Calculated properties

Calculations on gaseous SiPhCl2⁻ (singlet, anion of: dichloro(phenyl)silicon) with ωB97X-D3(BJ) yield a zero-point energy of 2.556 eV.

With ωB97X-D3(BJ), we obtain for gaseous Ga(SiH3) (name: (silyl)gallium) a zero-point energy of 0.629 eV, a lowest harmonic wavenumber of 272 cm-1 and a highest harmonic wavenumber of 2181 cm-1.

With ωB97X-D3(BJ), we obtain for gaseous AuCl(N2) (name: chloro(dinitrogen)gold) a zero-point energy of 0.248 eV, a lowest harmonic wavenumber of 82 cm-1 and a highest harmonic wavenumber of 2476 cm-1.

With ωB97X-D3(BJ), we obtain for gaseous Ir(CNMe) (name: (methyl isocyanide)iridium) a zero-point energy of 1.293 eV, a lowest harmonic wavenumber of 70 cm-1 and a highest harmonic wavenumber of 3148 cm-1.

Calculations on gaseous Ru(EtCp) (name: (ethylcyclopentadienyl)ruthenium) with ωB97X-D3(BJ) yield a zero-point energy of 3.801 eV.

With ωB97X-D3(BJ), we obtain for gaseous Ir(acac)(CO)2⁺ (doublet, cation of: (acetylacetonato)dicarbonyliridium) a zero-point energy of 3.584 eV.

With ωB97X-D3(BJ), we obtain for gaseous Fe(CO)2(NO) (name: dicarbonyl(nitrosyl)iron) a zero-point energy of 0.614 eV, a lowest harmonic wavenumber of 57 cm-1 and a highest harmonic wavenumber of 2188 cm-1.

With ωB97X-D3(BJ), we obtain for gaseous MgCl(NEt2)⁻ (doublet, anion of: chloro(diethylamido)magnesium) a zero-point energy of 3.777 eV.

With ωB97X-D3(BJ), we obtain for gaseous Fe(CO)3(OH2) (name: aquatricarbonyliron) a zero-point energy of 1.316 eV.

With ωB97X-D3(BJ), we obtain for gaseous SnH3(NiPr2)⁻ (doublet, anion of: (diisopropylamido)trihydridotin) (remark: the ion is at best metastable) a zero-point energy of 5.751 eV.

With ωB97X-D3(BJ), we obtain for gaseous Ir(OAc)⁺ (doublet, cation of: (acetato)iridium) a zero-point energy of 1.409 eV, a lowest harmonic wavenumber of 38 cm-1 and a highest harmonic wavenumber of 3200 cm-1.

Calculations on gaseous RuO2(OH)2 (name: dihydroxodioxoruthenium) with ωB97X-D3(BJ) yield a zero-point energy of 0.981 eV, a lowest harmonic wavenumber of 232 cm-1 and a highest harmonic wavenumber of 3843 cm-1.

Calculations on gaseous GaH2(NiPr2) (name: (diisopropylamido)dihydridogallium) with ωB97X-D3(BJ) yield a zero-point energy of 5.721 eV.

With ωB97X-D3(BJ), we obtain for gaseous IrBr4⁺ (singlet, cation of: iridium tetrabromide) a zero-point energy of 0.094 eV, a lowest harmonic wavenumber of 47 cm-1 and a highest harmonic wavenumber of 319 cm-1.

Calculations on gaseous SnI4⁺ (doublet, cation of: tin tetraiodide) with ωB97X-D3(BJ) yield a zero-point energy of 0.074 eV, a lowest harmonic wavenumber of 39 cm-1 and a highest harmonic wavenumber of 281 cm-1.

With ωB97X-D3(BJ), we obtain for gaseous Ta(CF3)Cl4⁺ (doublet, cation of: tetrachloro(trifluoromethyl)tantalum) a zero-point energy of 0.533 eV.

With ωB97X-D3(BJ), we obtain for gaseous RuH2 (name: ruthenium dihydride) a zero-point energy of 0.303 eV.

Calculations on gaseous HfBr(NMe2)⁺ (doublet, cation of: bromo(dimethylamido)hafnium) with ωB97X-D3(BJ) yield a zero-point energy of 2.275 eV.

With ωB97X-D3(BJ), we obtain for gaseous GeCl2I (name: dichloroiodogermyl radical) a zero-point energy of 0.092 eV.

Calculations on gaseous Hf(NEt2)⁺ (singlet, cation of: (diethylamido)hafnium) with ωB97X-D3(BJ) yield a zero-point energy of 3.789 eV.

With ωB97X-D3(BJ), we obtain for gaseous Si(allyl)Cl3⁺ (doublet, cation of: (allyl)trichlorosilane) a zero-point energy of 2.070 eV.

With ωB97X-D3(BJ), we obtain for gaseous Al(iPr)Cl⁻ (singlet, anion of: chloro(isopropyl)aluminium) a zero-point energy of 2.537 eV.

With ωB97X-D3(BJ), we obtain for gaseous NbI3 (name: niobium triiodide) a zero-point energy of 0.053 eV.

With ωB97X-D3(BJ), we obtain for gaseous SiCl2(OMe)⁻ (singlet, anion of: dichloro(methoxo)silicon) a zero-point energy of 1.229 eV, a lowest harmonic wavenumber of 61 cm-1 and a highest harmonic wavenumber of 3092 cm-1.

With ωB97X-D3(BJ), we obtain for gaseous SnH3(NCO)⁻ (doublet, anion of: trihydrido(isocyanato)tin) a zero-point energy of 0.822 eV, a lowest harmonic wavenumber of 61 cm-1 and a highest harmonic wavenumber of 2248 cm-1.

Calculations on gaseous Sn(OtBu)3⁻ (singlet, anion of: tris(tert-butoxo)tin) with ωB97X-D3(BJ) yield a zero-point energy of 10.233 eV.

Calculations on gaseous Zr(NH2)2 (name: diamidozirconium) with ωB97X-D3(BJ) (remark: a ground state's spin is unsure) yield a zero-point energy of 1.309 eV, a lowest harmonic wavenumber of 130 cm-1 and a highest harmonic wavenumber of 3646 cm-1.

With ωB97X-D3(BJ), we obtain for gaseous Al(vinyl)3⁻ (doublet, anion of: trivinylaluminium) a zero-point energy of 3.375 eV.

With ωB97X-D3(BJ), we obtain for gaseous BrF5⁺ (doublet, cation of: bromine pentafluoride) a zero-point energy of 0.353 eV, a lowest harmonic wavenumber of 174 cm-1 and a highest harmonic wavenumber of 792 cm-1.

Calculations on gaseous ZnCl(O2CH) (name: chloro(formato)zinc) with ωB97X-D3(BJ) yield a zero-point energy of 0.682 eV, a lowest harmonic wavenumber of 78 cm-1 and a highest harmonic wavenumber of 3125 cm-1.

With ωB97X-D3(BJ), we obtain for gaseous Zn(OH)(hfac)⁺ (doublet, cation of: (hexafluoroacetylacetonato)(hydroxo)zinc) a zero-point energy of 2.157 eV.

Calculations on gaseous n-C3F7⁻ (singlet, anion of: heptafluoropropyl radical) with ωB97X-D3(BJ) yield a zero-point energy of 0.945 eV.